First-principles data

hexagonal ZrO (space group P-62m), Pt substituting for Zr (3-fold site), 11.1% Pt
functional: TASK
N(E) within ~0.4 eV of E_F: 0.142 states/eV per atom

Cr3Si-type Mo3Al
functional: DFT-HSE06
N(E) within ~0.4 eV of E_F: 0.364 states/eV per atom

CaAgAl6 (space group P4/mmm, #123), Ga at the Al position (4-fold site), 1 in 24
functional: DFT (LDA)
N(E) within ~0.4 eV of E_F: 0.274 states/eV per atom

Cd4FeOTe3Se (space group P1, #1)
functional: DFT-r2SCAN
remark: doubtful: the run may have ended in a false, metastable or unconverged electronic or spin state
N(E) within ~0.4 eV of E_F: 0.276 states/eV per atom
spin polarisation in the vicinity of the Fermi level: -97.40 %

Co7Al11Ge (space group P1, #1), close pair
functional: DFT-r2SCAN
N(E) within ~0.4 eV of E_F: 0.468 states/eV per atom
pair binding energy (negative = bound): 0.418 eV

LaCoAl (space group P21/c, #14)
functional: SCAN+rVV10
N(E) within ~0.4 eV of E_F: 0.644 states/eV per atom

Co7Ag5Cu2 (space group P3m1, #156)
functional: HISS
N(E) within ~0.4 eV of E_F: 0.241 states/eV per atom
spin polarisation in the vicinity of the Fermi level: -8.24 %
maximum local spin moment: 2.348 Bohr magnetons

Hf5Fe2Au (space group I4/mcm, #140), neutral Fe-on-Au antisite defect, 32-atom cell
functional: DFT (LDA)
N(E) within ~0.4 eV of E_F: 0.968 states/eV per atom